Crystal & Symmetry & System & Theory & Remark & Electron work function [eV] \\
\hline
Hf3ZnGa3 & C2/m & (100) surface, 9.5 Å film & r²SCAN & - & 4.00 \\
hexagonal IrAl2 & P-62m, #189 & (10-10) surface, 12.3 Å film & r²SCAN & - & 4.71 \\
Cu8Al & - & (100) film, about 8 Å thick ({110} on the underlying cubic axes) & LDA & doubtful & 4.86 \\
monoclinic IrSbP & P2_1/c, #14 & (001) surface, 11.5 Å film & rVV10 & - & 4.85 \\
MgZrPd2 & - & (110) film, about 9 Å thick, with Sn for the outermost Mg & HSE06 & - & 4.14 \\
L10 VRh & - & (110) surface, 21.0 Å film & vdW-DF & - & 4.29 \\
trigonal La2Pd6Sn & P-3m1, #164 & (10-11) surface, 11.6 Å film & r2SCAN+D3(BJ)-ATM & - & 2.75 \\
orthorhombic Zr2ZnSi & Amm2, #38 & (010) surface, 5.7 Å film & PBEsol & - & 3.88 \\